First-principles data

Crystal  Space group  System  Functional  Computed band gap [eV]
ordered AlSe₀.₅S₀.₅  #160  two-dimensional structure, 2 layers  r2SCAN+D4  2.04